Computed values

crystal & symmetry & method & volume [Å³ per atom] \\
\hline
tetragonal FePt$_{4}$ & I4/m & EAM (force field) & 14.1 \\
Rb2CdO2 & Pbcn & DFT (PBEsol) & 20.8 \\
Co2ZnSi & Cmmm & DFT (LDA) & 10.5 \\
tetragonal Hf$_{5}$Fe$_{4}$Cu & P4/mmm & MACE-MPA-0 (machine-learned potential) & 15.7 \\
monoclinic KMgSbBr$_{4}$Cl$_{2}$ & C2 & ωB97X & 32.7 \\
orthorhombic BaMg$_{2}$AgSi & Fmm2 & DFT (PBEsol) & 24.5 \\
orthorhombic TaNb$_{3}$W$_{3}$ & Cmcm & DFT (r2SCAN) & 17.0 \\
monoclinic Sc$_{2}$Zn$_{2}$Sn & C2/m & DFT (LDA) & 18.0 \\